Ag2MgGeS4 (space group Pc)
functional: r2SCAN
crystallographic density D_x: 4.08 g/cm³
energy relative to competing phases: 0 meV/atom
energy of cohesion: 3.55 eV atom⁻¹

Al2GeSb2 (space group P3m1)
functional: r2SCAN+rVV10
crystallographic density D_x: 4.40 g/cm³
energy relative to competing phases: 30 meV/atom
energy of cohesion: 3.59 eV atom⁻¹
electronic density of states at the Fermi level N(E_F): 0.03 per eV per atom

Cu2MoO6 (space group P42/mnm)
functional: r2SCAN
crystallographic density D_x: 5.80 g/cm³
energy relative to competing phases: 132 meV/atom
energy of cohesion: 4.53 eV atom⁻¹

PtRh2Se5 (space group P-1), spin-unpolarized
functional: r2SCAN+rVV10
crystallographic density D_x: 8.45 g/cm³
energy of cohesion: 4.31 eV atom⁻¹
electronic density of states at the Fermi level N(E_F): 0.293 per eV per atom

MnF3 (space group Pm-3m)
functional: r2SCAN
crystallographic density D_x: 3.32 g/cm³
energy relative to competing phases: -81 meV/atom
energy of cohesion: 4.31 eV atom⁻¹
electronic density of states at the Fermi level N(E_F): 0.09 per eV per atom
lab value: MnF3 (C2/c): cohesive energy 4.12 eV per atom (heats of formation); MnF3 (triclinic, distorted rhombohedral, P-1): density 3.66 g/cm³ (powder, X-ray diffraction)

B2 ScCu
functional: r2SCAN
crystallographic density D_x: 5.31 g/cm³
energy relative to competing phases: -37 meV/atom
energy of cohesion: 4.22 eV atom⁻¹
electronic density of states at the Fermi level N(E_F): 0.62 per eV per atom

B2 PdBe (space group Pm-3m)
functional: r2SCAN
crystallographic density D_x: 8.62 g/cm³
energy relative to competing phases: -42 meV/atom
energy of cohesion: 4.53 eV atom⁻¹
electronic density of states at the Fermi level N(E_F): 0.46 per eV per atom
lab value: density 8.54 g/cm³ (X-ray density)

SrCoPdAs2 (space group I-4m2)
functional: r2SCAN
crystallographic density D_x: 6.81 g/cm³
energy relative to competing phases: 63 meV/atom
energy of cohesion: 3.95 eV atom⁻¹
electronic density of states at the Fermi level N(E_F): 0.48 per eV per atom

Ba3B2 (space group P4/mbm)
functional: r2SCAN
crystallographic density D_x: 4.67 g/cm³
energy of cohesion: 3.46 eV atom⁻¹
electronic density of states at the Fermi level N(E_F): 0.55 per eV per atom

Zn3Ti2N4 (space group Pmc21)
functional: r2SCAN
crystallographic density D_x: 4.96 g/cm³
energy relative to competing phases: 78 meV/atom
energy of cohesion: 4.53 eV atom⁻¹
electronic density of states at the Fermi level N(E_F): 0.05 per eV per atom

RbLiFe2O4 (space group Pna21)
functional: r2SCAN+U
crystallographic density D_x: 3.67 g/cm³
energy relative to competing phases: 46 meV/atom

aluminum monophosphide (AlP) (space group P42/mnm)
functional: r2SCAN+rVV10
crystallographic density D_x: 2.25 g/cm³
energy of cohesion: 4.30 eV atom⁻¹
lab value: AlP (cubic, F-43m): density 2.4 g/cm³ (300 K); AlP (zincblende, F-43m): cohesive energy 198 kcal/mol

CoRuAs4 (space group P2/m)
functional: r2SCAN
crystallographic density D_x: 7.90 g/cm³
energy relative to competing phases: 21 meV/atom
energy of cohesion: 4.09 eV atom⁻¹

Y5Cu6 (space group Cmmm)
functional: r2SCAN
crystallographic density D_x: 6.02 g/cm³
energy relative to competing phases: 18 meV/atom
energy of cohesion: 4.22 eV atom⁻¹
electronic density of states at the Fermi level N(E_F): 0.68 per eV per atom

NiCu4P2 (space group Cmcm)
functional: r2SCAN+rVV10
crystallographic density D_x: 7.03 g/cm³
energy relative to competing phases: 37 meV/atom
energy of cohesion: 4.23 eV atom⁻¹
electronic density of states at the Fermi level N(E_F): 0.41 per eV per atom

NiAu4S3 (space group P-1)
functional: r2SCAN+rVV10
crystallographic density D_x: 10.58 g/cm³
energy relative to competing phases: 62 meV/atom
energy of cohesion: 3.81 eV atom⁻¹
electronic density of states at the Fermi level N(E_F): 0.14 per eV per atom

B6O (space group R-3m)
functional: r2SCAN+rVV10
crystallographic density D_x: 2.63 g/cm³
energy relative to competing phases: -42 meV/atom
energy of cohesion: 6.57 eV atom⁻¹
lab value: density 2.64 g/cm³ (B4C type, powder)

Co3Ni3C (space group P-3m1)
functional: PBEsol
crystallographic density D_x: 8.77 g/cm³
energy relative to competing phases: 108 meV/atom
electronic density of states at the Fermi level N(E_F): 1.18 per eV per atom

ZnAl2SiN4 (space group Pmn21)
functional: r2SCAN
crystallographic density D_x: 4.08 g/cm³
energy relative to competing phases: -6 meV/atom
energy of cohesion: 5.36 eV atom⁻¹

Sn2SiTe6 (space group P21/c)
functional: r2SCAN+rVV10
crystallographic density D_x: 5.65 g/cm³
energy relative to competing phases: 40 meV/atom
energy of cohesion: 3.11 eV atom⁻¹
electronic density of states at the Fermi level N(E_F): 0.26 per eV per atom

o'-phosphoric anhydride (space group Pnma)
functional: r2SCAN
crystallographic density D_x: 2.88 g/cm³
energy relative to competing phases: -246 meV/atom
energy of cohesion: 5.09 eV atom⁻¹
lab value: density 2720 kg/m³ (layer form); P4O10 (phase not stated): cohesive energy 6734.3 kJ/mol (298 K)

spinel trihafnium tetranitride
functional: r2SCAN
crystallographic density D_x: 10.63 g/cm³
energy of cohesion: 7.32 eV atom⁻¹
lab value: Hf3N4 (cubic (c-Hf3N4), I-43d): density 13.06 g/cm³

Ti8C4N3 (space group C2/m)
functional: r2SCAN
crystallographic density D_x: 5.01 g/cm³
energy relative to competing phases: 30 meV/atom
energy of cohesion: 6.87 eV atom⁻¹
electronic density of states at the Fermi level N(E_F): 0.29 per eV per atom

PtAl4Ge (space group I41/amd), spin-unpolarized
functional: r2SCAN
crystallographic density D_x: 5.84 g/cm³
energy of cohesion: 4.51 eV atom⁻¹
electronic density of states at the Fermi level N(E_F): 0.163 per eV per atom